{"compound": "gas-phase formation of SiH2ClOCH2CH3 and HCl from SiH2Cl2 and CH3CH2OH by protonolysis", "method": "ωB97X-D3(BJ)", "entropy change from separated reactants to the transition state on the singlet potential energy surface at 298 K and 1 bar [J/(mol K)]": -172.8, "change in zero-point energy on going from the free reactants to the singlet transition state [kJ/mol]": 0.6}